Simulation summary

| formula | space group | functional | remark | ΔH$_{mix}$ relative to SnGe$_{2}$Te$_{3}$ (Cm) and SnGe$_{2}$Se$_{3}$ (Cm) [meV per atom] |
|---|---|---|---|---|
| Sn$_{2}$Ge$_{4}$Te$_{3}$Se$_{3}$ | Cm | HSE03 | doubtful: it includes the strain energy of another functional's geometry | 2.137 |